DFT results

Within PET-OMAD-S (machine-learned potential), ordered In₀.₅Ga₀.₅As₀.₇₅Sb₀.₂₅ (P3m1, No. 156) (-0.8% uniaxial strain parallel to [11̄00]) is found to have a volume of 26.8 Å³/atom. Cs2AuP (Cmcm) was studied in LDA, where its energy of formation equals -0.53 eV/atom. Ti2V2NiZn (I-4m2) was studied in LDA (remark: doubtful: it includes the strain energy of another functional's geometry), where its energy of mixing from Ti4NiZn and V4NiZn in the P4/mmm structure equals 85.77 meV/atom. TaMoCN (Pmn2₁, No. 31) (same cell size and shape as TaNbCN) was studied in r2SCAN, where its electron-phonon coupling constant λ equals 0.703 and its electrons' mean free path at 300 K equals 3.258 nm. Within r2SCAN, Au₃Pd (P6₃/mmc, No. 194) (same cell size and shape as Au₃Cu) is found to have a density of states within about 0.2 eV of the Fermi level of 0.286 states/eV per atom. Within vdW-DF3-opt1, γ′-TaCo₃ is found to have a density of states within about 0.2 eV of the Fermi level of 0.897 states/eV per atom and a mean Fermi velocity of 2.686 10⁵ m/s. Cs₃La₃S₃Te₂Se (Cm, No. 8) was studied in r2SCAN+SOC, where its energy of formation equals -2.02 eV/atom. ordered Sn₀.₅Ge₀.₅S₀.₅Se₀.₅ (Pmn2₁, No. 31) was studied in r2SCAN+rVV10, where its hole mass (harmonic mean over directions) equals 0.484 m_e. TiCoCuAl (Pmm2, No. 25) was studied in PBEsol, where its density of states within about 0.2 eV of the Fermi level equals 0.734 states/eV per atom, its mean Fermi velocity equals 3.195 10⁵ m/s, its Drude plasma energy (mean over directions) equals 4.207 eV and its resistivity times mean free path, ρλ (mean over directions) equals 9.748 10⁻¹⁶ Ω m². Within MACE-MPA-0 (machine-learned potential), YSc2InN4 (I-4m2) (-2.4% biaxial strain in the (001) plane, other dimensions held) is found to have an energy relative to the unstrained cell of 21.52 meV/atom and a mean in-plane stress, positive in tension of -11.95 GPa. Al₄BP₄Sb (R3m, No. 160) (at a pressure of 3 GPa) was studied in HSE06, where its volume equals 19.6 Å³/atom. CuScSe₂ (Pmm2, No. 25) (at a pressure of 0.5 GPa) was studied in LDA, where its lowest optical phonon at the zone centre (negative if imaginary) equals 118.9 cm⁻¹. Pt3Ni2In (P4/mmm) was studied in PBEsol+SOC, where its density of states within about 0.2 eV of the Fermi level equals 1.163 states/eV per atom, its largest spin moment on one atom equals 0.481 μB and its largest orbital moment on one atom, in size equals 0.073 μB. ordered GeS₀.₅Te₀.₅ (Cm, No. 8) (+0.5% biaxial strain parallel to (001)) was studied in LDA, where its energy relative to the unstrained cell equals 0.284 meV/atom and its mean in-plane stress, positive in tension equals 0.389 GPa. Within vdW-DF3-opt2, BaCaMgTe₃ (Cmcm, No. 63) (+3% biaxial strain parallel to (100)) is found to have an energy relative to the unstrained cell of 8.472 meV/atom and a mean in-plane stress, positive in tension of 1.300 GPa. HfTi₂S₄Se₂ (P3̄m1, No. 164) was studied in rVV10, where its density of states within about 0.2 eV of the Fermi level equals 0.199 states/eV per atom, its shear modulus (Hill average) equals 24.43 GPa, its Young's modulus (Hill average) equals 60.75 GPa, its elastic constant C11 equals 124.8 GPa, its elastic constant C12 equals 28.04 GPa and its elastic constant C13 equals 13.66 GPa. ZnTe (P6₃mc, No. 186) (at a pressure of 2 GPa) was studied in RS-DDH, where its calculated band gap equals 2.29 eV. In the lab, ZnTe (F-43m) at ambient pressure shows a band gap of 2.3 eV (bulk). SnGe4Se4Te (R3m) was studied in LDA, where its volume equals 23.2 Å³/atom. Ti₄O₅ (I4/m, No. 87) was studied in r2SCAN, where its volume equals 10.0 Å³/atom. Within SevenNet-0 (machine-learned potential), Na₂SiTeO₆ (R3, No. 146) is found to have a bulk modulus of 87 GPa. ZnGe₂O₅ (C2/c, No. 15) was studied in PBEsol, where its bulk modulus equals 164 GPa. HfZrCN (I4₁md, No. 109) was studied in PET-MAD-S 1.6 (machine-learned potential), where its volume equals 12.3 Å³/atom. Within PBEsol, ordered W₀.₅Mo₀.₅ (P2₁/m, No. 11) is found to have a density of states within about 0.2 eV of the Fermi level of 0.541 states/eV per atom, a mean Fermi velocity of 7.300 10⁵ m/s, a Drude plasma energy (mean over directions) of 8.110 eV, a resistivity times mean free path, ρλ (mean over directions) of 6.855 10⁻¹⁶ Ω m² and an energy relative to the Cmmm structure of 0.73 meV/atom. BeZnS₂ (Pmc2₁, No. 26) was studied in HSE06, where its calculated smallest direct gap equals 4.459 eV.